First-principles data

WC run on BaCaMg2Au4Sn2 (C222) (remark: doubtful: it includes the strain energy of another functional's geometry) finished: mixing enthalpy with respect to I-4m2 BaMgAu2Sn and I-4m2 CaMgAu2Sn = 9.171 meV/atom